Simulation summary

Ir(cod)Cp adsorbed on Ir(211) precovered with 1.6 (Cp) per nm², 1.82 nm² cell, cod: 1,5-cyclooctadiene; rev-vdW-DF2; shortest bond from adsorbate Ir to surface Ir 2.66 Å; d(C_ads–Ir_surf), shortest 2.12 Å; longest Ir-C bond length in the adsorbate 2.22 Å; max. C-C bond length (adsorbate) 1.55 Å